DFT results

DFT-r2SCAN run on Y4RhIn12 [Im-3m] finished: E_form = -0.54 eV/atom
r2SCAN+rVV10 run on Ba2Pd5Sb4 [Fmmm] finished: E_form = -0.72 eV/atom
DFT-r2SCAN run on Nb2Ni5Te6 [P-1] finished: E_form = -0.37 eV/atom
DFT-r2SCAN run on half-Heusler ScNiSb [F-43m] finished: E_form = -0.99 eV/atom
DFT-r2SCAN run on Nb2Cr4Si5 [Ibam] finished: E_form = -0.41 eV/atom
r2SCAN+U run on clinopyroxene LiGe2VO6 finished: E_form = -2.16 eV/atom
r2SCAN+U run on Tl2CdUBr8 [P2/m] finished: E_form = -1.23 eV/atom
DFT-r2SCAN run on TaNb10 [C2/m] finished: E_form = 0.00 eV/atom
DFT-r2SCAN run on ScCu2Au [Pmmn] finished: E_form = -0.40 eV/atom
DFT-r2SCAN run on SrLaNi2Ge4 [Amm2] finished: E_form = -0.68 eV/atom
DFT-r2SCAN run on CaVRu2 [P4/mmm] finished: E_form = -0.04 eV/atom
DFT-r2SCAN run on ScGa6Al [P4/mmm] finished: E_form = -0.16 eV/atom
DFT-r2SCAN run on PtZn3 [Pmmn] finished: E_form = -0.42 eV/atom
r2SCAN+rVV10 run on AuInZrTe3 [P21/m] finished: E_form = -0.59 eV/atom
r2SCAN+U run on Mg14ZnFeO16 [P4/mmm] finished: E_form = -2.85 eV/atom
r2SCAN+U run on KPuO(PO4) [C2/c] finished: E_form = -2.92 eV/atom